Computed values

* Ba3Gd4O9 (R3): r2SCAN relative change in cell parameter a (%) for a relative volume change of 1% 0.31, percent change in lattice parameter c per 1% change in volume 0.37
* Mg2C3 (Pnnm): r2SCAN relative change in cell parameter a (%) for a relative volume change of 1% 0.19, percentage b-axis strain at 1% volumetric strain 0.36, percent change in lattice parameter c per 1% change in volume 0.45
* Ba3Al5 (P6_3/mmc): r2SCAN relative change in cell parameter a (%) for a relative volume change of 1% 0.37, percent change in lattice parameter c per 1% change in volume 0.25
* La3ZnO (Imma): r²SCAN+rVV10 relative change in cell parameter a (%) for a relative volume change of 1% 0.34, percentage b-axis strain at 1% volumetric strain 0.39, percent change in lattice parameter c per 1% change in volume 0.27
* ZrTi2N4 (Cmcm): r2SCAN relative change in cell parameter a (%) for a relative volume change of 1% 0.27, percentage b-axis strain at 1% volumetric strain 0.30, percent change in lattice parameter c per 1% change in volume 0.43
* Rb2PtF6 (P-3m1): r2SCAN relative change in cell parameter a (%) for a relative volume change of 1% 0.27, percent change in lattice parameter c per 1% change in volume 0.46
* alpha-Ga4GeO8: r2SCAN relative change in cell parameter a (%) for a relative volume change of 1% 0.60, percentage b-axis strain at 1% volumetric strain 0.17, percent change in lattice parameter c per 1% change in volume 0.20
* Tl2Zr3OF12 (R-3m): r2SCAN relative change in cell parameter a (%) for a relative volume change of 1% 0.19, percent change in lattice parameter c per 1% change in volume 0.63
* Ho3Mn3Ga2Si (P-62m): r2SCAN relative change in cell parameter a (%) for a relative volume change of 1% 0.36, percent change in lattice parameter c per 1% change in volume 0.29
* Bi2MnTe4 (R-3m): r²SCAN+rVV10 relative change in cell parameter a (%) for a relative volume change of 1% 0.20, percent change in lattice parameter c per 1% change in volume 0.60
* BaPr2MnS5 (I4/mcm): r2SCAN relative change in cell parameter a (%) for a relative volume change of 1% 0.33, percent change in lattice parameter c per 1% change in volume 0.34
* YPd2Ge2 (I4/mmm): r2SCAN relative change in cell parameter a (%) for a relative volume change of 1% 0.41, percent change in lattice parameter c per 1% change in volume 0.18
* B-phase VO2: r²SCAN+U relative change in cell parameter a (%) for a relative volume change of 1% 0.29, percentage b-axis strain at 1% volumetric strain 0.21, percent change in lattice parameter c per 1% change in volume 0.44
* Dy2Fe2Si2C (C2/m): r2SCAN relative change in cell parameter a (%) for a relative volume change of 1% 0.38, percentage b-axis strain at 1% volumetric strain 0.24, percent change in lattice parameter c per 1% change in volume 0.37
* Rb3CrF7 (P4/mbm): r²SCAN+U relative change in cell parameter a (%) for a relative volume change of 1% 0.41, percent change in lattice parameter c per 1% change in volume 0.19
* Sr2GaTaO6 (I4/m): r2SCAN relative change in cell parameter a (%) for a relative volume change of 1% 0.36, percent change in lattice parameter c per 1% change in volume 0.29
* MgTi2O4 (I4_1/a): r²SCAN+U relative change in cell parameter a (%) for a relative volume change of 1% 0.29, percent change in lattice parameter c per 1% change in volume 0.42
* Bi2Ge2S5 (P-3m1): r²SCAN+rVV10 relative change in cell parameter a (%) for a relative volume change of 1% 0.18, percent change in lattice parameter c per 1% change in volume 0.64
* CuAuGa4 (P4/mmm): r2SCAN relative change in cell parameter a (%) for a relative volume change of 1% 0.33, percent change in lattice parameter c per 1% change in volume 0.34
* hexagonal PtSn: r2SCAN relative change in cell parameter a (%) for a relative volume change of 1% 0.38, percent change in lattice parameter c per 1% change in volume 0.25
* CaNi2Si (P6_3/mmc): r2SCAN relative change in cell parameter a (%) for a relative volume change of 1% 0.22, percent change in lattice parameter c per 1% change in volume 0.56
* Sr2CuO3 (Immm): r2SCAN relative change in cell parameter a (%) for a relative volume change of 1% 0.47, percentage b-axis strain at 1% volumetric strain 0.28, percent change in lattice parameter c per 1% change in volume 0.25
* TbIr2Ge2 (P4/nmm): r2SCAN relative change in cell parameter a (%) for a relative volume change of 1% 0.35, percent change in lattice parameter c per 1% change in volume 0.29
* ordered ZnSiSb0.5As1.5 (C2): r2SCAN relative change in cell parameter a (%) for a relative volume change of 1% 0.33, percentage b-axis strain at 1% volumetric strain 0.33, percent change in lattice parameter c per 1% change in volume 0.34